Computed values

Calculations on the TS for inward diffusion of O into the stepped Rh(211) surface (the most weakly bound atom of an adsorbed layer of 5.6 O atoms/nm² (4 per cell), with the others left on the surface, between its most stable site up to 2.15 Å deep and that 2.15 to 4.3 Å deep) with rev-vdW-DF2 yield a ν⊥(O) (lower of two modes perpendicular to the path, fixed host) of 470 1/cm and a ν⊥(O) (higher of two modes perpendicular to the path, fixed host) of 672 1/cm.
Calculations on an interstitial O atom beneath the W(100) surface (1.2 O atoms/nm², most stable site 2.15 to 4.3 Å deep) with rev-vdW-DF2 yield a frequency ν of the softest of the three localized O modes with the host held fixed of 310 1/cm, a wavenumber ν̃ of the second highest of three localised oxygen vibrations in a static lattice of 334 1/cm and a frequency ν of the stiffest of the three localized O modes with the host held fixed of 817 1/cm.
With rev-vdW-DF2, we obtain for the transition state for O diffusion into Al/Ru-terminated RuAl(110) (the most weakly bound atom of an adsorbed layer of 5.3 O atoms/nm² (4 per cell), with the others left on the surface, between its most stable site on the surface and that up to 2.15 Å deep) a ν⊥(O) (lower of two modes perpendicular to the path, fixed host) of 422 1/cm and a ν⊥(O) (higher of two modes perpendicular to the path, fixed host) of 580 1/cm.
Calculations on atomic O on the Pd(111) surface (the most weakly bound atom of an adsorbed layer of 5.0 O atoms/nm² (3 per cell), with the others left on the surface, most stable site) with rev-vdW-DF2 yield a frequency ν of the softest of the three localized O modes with the host held fixed of 369 1/cm, a wavenumber ν̃ of the second highest of three localised oxygen vibrations in a static lattice of 369 1/cm and a frequency ν of the stiffest of the three localized O modes with the host held fixed of 436 1/cm.